compound & symmetry & case & method & remark & surface energy per unit area [J m⁻²] \\
\hline
PdNiGeSi & Pmc21 & (010) surface, 5.9 Å film & MACE-MPA-0 (machine-learned potential) & - & 1.44 \\
WMoSi4 & Cmmm & (100) surface, 4.6 Å film & GGA-PBEsol & doubtful: it includes the strain energy of another functional's geometry & 2.46 \\
tetragonal Ti2Mo2CN & I-4m2 & (100) face, 6.4 Å thick & PET-OMAD-S (machine-learned potential) & - & 2.11 \\
Zn3SeTe2 & P3m1 & (11-20) surface, 6.3 Å film & RPBE & doubtful: it includes the strain energy of another functional's geometry & 0.21 \\
tetragonal WGeSi & I4mm & (100) face, 6.5 Å thick & PET-OMat-S (machine-learned potential) & - & 2.20 \\
CsCl-type CsBr & Pm-3m & (110) surface, 12.0 Å film & GGA-PBEsol & - & 0.15 \\
tetragonal Ru2Al3 & I4/mmm & (001) face, 14.3 Å thick & PET-OMat-S (machine-learned potential) & - & 1.16 \\
trigonal BeZn2SSe2 & P3m1 & (11-20) face, 7.6 Å thick & r²SCAN+D4 & doubtful: it includes the strain energy of another functional's geometry & 0.41 \\
tetragonal SrHfO3 & I4/mcm & (100) surface, 11.6 Å film & GGA-PBE & - & 1.16 \\
rhombohedral CoPtSi4 & R-3m & (11-20) face, 5.8 Å thick & GGA-PBEsol & - & 1.63 \\
tetragonal ordered Hf0.5Zr0.5N & P4/mmm & (110) face, 9.0 Å thick & optB88-vdW & doubtful: it includes the strain energy of another functional's geometry & 1.80 \\
monoclinic niobium diarsenide (NbAs2) & C2/m & (100) face, 16.4 Å thick & r²SCAN & doubtful: it includes the strain energy of another functional's geometry & 1.55 \\
R-diniobium pentoxide & - & (100) face, 6.4 Å thick & GGA-PBEsol & - & 0.75 \\
orthorhombic TiRuO4 & Cmmm & (010) face, 6.7 Å thick & GGA-PBE & - & 0.47 \\
orthorhombic ordered Hf0.5Ti0.5O2 & P21212 & (010) face, 7.6 Å thick & PET-OMAD-S+D3(BJ) (machine-learned potential) & - & 1.79 \\
face-centered cubic elemental rhodium & - & (111) face, 10.9 Å thick & PW91 & - & 1.98 \\
tetragonal tungsten monophosphide (WP) & I41md & (100) face, 8.0 Å thick & r²SCAN & doubtful: it includes the strain energy of another functional's geometry & 2.40 \\
Ga5P2As2Sb & R3m & (11-20) surface, 4.1 Å film & PET-MAD-S 1.6+D3(BJ) (machine-learned potential) & - & 0.67 \\
cubic TaAl12 & Im-3 & (001) face, 3.8 Å thick & PET-OMat-S (machine-learned potential) & - & 1.15 \\
Fe3Co2Ni & Cmmm & (010) surface, 11.7 Å film & GGA-PBE & - & 2.30 \\
W3Mo2 & C2/m & (110) surface, 4.2 Å film & GGA-PBEsol & - & 3.48 \\
orthorhombic ordered Zr0.5Ti0.5Si2 & Amm2 & (010) face, 7.2 Å thick & PET-OMAD-S (machine-learned potential) & - & 1.99 \\
trigonal In2AlSb2As & P3m1 & (11-20) face, 11.1 Å thick & LDA & doubtful: it includes the strain energy of another functional's geometry & 0.58 \\
orthorhombic MnNiP & Pnma & (010) face, 5.2 Å thick & LDA & doubtful: it includes the strain energy of another functional's geometry & 2.27 \\